Calculated properties

[rev-vdW-DF2] surface reaction SiH2I2_ad → SiH2I_ad + I_ad on Si-terminated WSi2(112) (tetragonal phase) in the presence of 12.9 coadsorbed O per nm², cell cross-section 1.24 nm^2 (remark: this method missed its lab check on clean surfaces' barriers; the surface itself rearranges; it may split as it lands; may include a further rebuilding of the surface; only an estimate, as no saddle converged): activation barrier relative to the adsorbed reactant = 1.65 eV
[HISS] low quartz (SiO2), S_O–Li_i center, spin magnetic moments of 0 and 1 μB in charge states +1 and 0, respectively (remark: one charge is never the lowest (negative U); the pair isn't bound at some charges; such values missed their lab check): ΔE_rel at q = +1, initial geometry q = 0 = 5.00 eV
[r2SCAN meta-GGA] Ni2Si in Pnma, no. 62, point defect Mn_Si (remark: not checked against measurements): Mn impurity formation energy, referenced to bulk Mn and bulk Si = 1.10 eV
[harmonic transition-state theory on r²SCAN+rVV10//rev-vdW-DF2] reaction Ru(EtCp)2* → Ru(cyclo[C(CHCH3)CHCHCHCH])(EtCp)* + H* on Ru(0001) precovered with 7.5 CO per nm², cell cross-section 1.59 nm^2 (remark: the same calculation in rev-vdW-DF2 missed its lab check on clean surfaces' barriers; may be too fast, as any rise to the separated fragments isn't counted): log10 k_fwd (s⁻¹) at 200 °C = 9.2, log10 k_fwd (s⁻¹) at 300 °C = 9.9, log10 k_fwd (s⁻¹) at 400 °C = 10.3